{"compound": "alpha-elemental boron", "space_group": "R3̄m", "lab value": "B (phase not stated): thermal conductivity 27 W/(m K) (near room temperature); B (β, R-3m): thermal conductivity 27.6 W/(m K) (300 K); B (β-rhombohedral, R-3m): thermal conductivity 0.276 W/(cm K) (polycrystal, 300 K, recommended value, high purity)", "method": "PET-OMAD-S (machine-learned potential)", "κ_l,avg (300 K) [W m-1 K-1]": 117.2, "κ_L perpendicular to c at 300 K [W m-1 K-1]": 97.94, "lattice thermal conductivity κ_L along c at 300 K [W m-1 K-1]": 155.6, "mean phonon thermal conductivity κ_ph at 300 K, excluding phonon-isotope scattering [W m-1 K-1]": 142.3}
{"compound": "wurtzite AlN", "space_group": "P63mc", "lab value": "thermal conductivity 180 W/(m K) (ceramic, sintered), thermal conductivity 260 W/(m K) (wurtzite), thermal conductivity 2.85 W/(cm K) (2H)", "method": "PET-OMat-S (machine-learned potential)", "κ_l,avg (300 K) [W m-1 K-1]": 267.7, "κ_L perpendicular to c at 300 K [W m-1 K-1]": 274.9, "lattice thermal conductivity κ_L along c at 300 K [W m-1 K-1]": 253.2, "mean phonon thermal conductivity κ_ph at 300 K, excluding phonon-isotope scattering [W m-1 K-1]": 268.0}
{"compound": "CaMg2As2", "space_group": "P-3m1", "system": "at 3 GPa", "method": "PET-OMat-S (machine-learned potential)", "κ_l,avg (300 K) [W m-1 K-1]": 7.013, "κ_L perpendicular to c at 300 K [W m-1 K-1]": 7.204, "lattice thermal conductivity κ_L along c at 300 K [W m-1 K-1]": 6.633, "mean phonon thermal conductivity κ_ph at 300 K, excluding phonon-isotope scattering [W m-1 K-1]": 7.096}
{"compound": "antifluorite Na2Se", "space_group": "Fm-3m", "method": "PET-OMat-S (machine-learned potential)", "κ_l,avg (300 K) [W m-1 K-1]": 3.424, "mean phonon thermal conductivity κ_ph at 300 K, excluding phonon-isotope scattering [W m-1 K-1]": 3.458}
{"compound": "orthorhombic Si₂N₂O (disilicon dinitride oxide)", "space_group": "Cmc2₁", "system": "[010] axis strained uniaxially by +3%", "method": "PET-OMat-S (machine-learned potential)", "κ_l,avg (300 K) [W m-1 K-1]": 68.36, "mean phonon thermal conductivity κ_ph at 300 K, excluding phonon-isotope scattering [W m-1 K-1]": 69.41}
{"compound": "zinc-blende magnesium selenide", "space_group": "F4̄3m", "method": "PET-OMAD-S (machine-learned potential)", "κ_l,avg (300 K) [W m-1 K-1]": 11.59, "mean phonon thermal conductivity κ_ph at 300 K, excluding phonon-isotope scattering [W m-1 K-1]": 12.14}
{"compound": "tetragonal strontium zinc nitride Sr₂ZnN₂", "space_group": "I4/mmm", "method": "PET-MAD-S 1.6 (machine-learned potential)", "κ_l,avg (300 K) [W m-1 K-1]": 5.623, "κ_L perpendicular to c at 300 K [W m-1 K-1]": 5.385, "lattice thermal conductivity κ_L along c at 300 K [W m-1 K-1]": 6.101, "mean phonon thermal conductivity κ_ph at 300 K, excluding phonon-isotope scattering [W m-1 K-1]": 5.752}
{"compound": "Mg2GeO4", "space_group": "Fd-3m", "method": "PET-MAD-S 1.6 (machine-learned potential)", "κ_l,avg (300 K) [W m-1 K-1]": 32.30, "mean phonon thermal conductivity κ_ph at 300 K, excluding phonon-isotope scattering [W m-1 K-1]": 33.78}